1. LiAgGa₂Te₄ (space group I4̄): r2SCAN+D3(BJ) (remark: doubtful: it includes the strain energy of another functional's geometry) ΔE_mix vs. I4̄2d LiGaTe₂ and I4̄2d AgGaTe₂ -0.318 meV/atom